DFT results

Formula, Space group, Functional, Calculated electronic band gap [eV]
TaSiP, P4/nmm, DFT-HSE06, 0.00